Simulation summary

r2SCAN+U run on orthorhombic Sr2CuO3 [Immm] finished: B0 = 108 GPa
r2SCAN+U run on CuMg30MnO32 [P4/mmm] finished: B0 = 167 GPa
r2SCAN+U run on triclinic Sr2Co(SO3)3 [P-1] finished: B0 = 48 GPa
r2SCAN run on triclinic Gd2Mo4O15 [P-1] finished: B0 = 63 GPa
r2SCAN run on hexagonal Sc2SbS [P6_3/mmc] finished: B0 = 84 GPa
r2SCAN run on cubic ZrRh3B [Pm-3m] finished: B0 = 236 GPa
r2SCAN run on rhombohedral BiSc3Te2 [R-3m] finished: B0 = 66 GPa
r2SCAN run on hexagonal YNi5 [P6/mmm] finished: B0 = 164 GPa
r2SCAN+rVV10 run on tetragonal La2CdIn5 [P4/mmm] finished: B0 = 58 GPa
r2SCAN+rVV10 run on CsLiBrCl [Cmcm] finished: B0 = 19 GPa
r2SCAN run on orthorhombic Sr2Pd4Sn3 [Cmce] finished: B0 = 84 GPa
r2SCAN run on orthorhombic BaZr2O5 [Cmcm] finished: B0 = 146 GPa